Calculated properties

Q: What does r2SCAN give for an O atom (bonded to 1 In and 3 Zn; 2.86 Å from the defect) at an O vacancy (charge 0; the missing O was bonded to 2 In and 2 Zn; nearest metals In at 2.0 Å, Zn at 2.0 Å, Zn at 2.1 Å, In at 2.4 Å and Zn at 3.4 Å) in a-In-Zn-O (cation ratio In:Zn = 1:2) (remark: such values missed their lab check; a learned potential made the glass; it may ionize in a larger cell; the sign means little, as η is near 1)?
A: The ¹⁷O C_Q is -2.18 MHz and the asymmetry parameter η of the electric field gradient tensor is 0.94.

Q: What does PBE0-D3(BJ)//ωB97X-D3(BJ) give for dissociative electron attachment to gas-phase SbCl2(SH) forming SH⁻ and SbCl2 (remark: not checked against measurements)?
A: The minimum energy thermochemically required for the reaction at 0 K is 0.40 eV.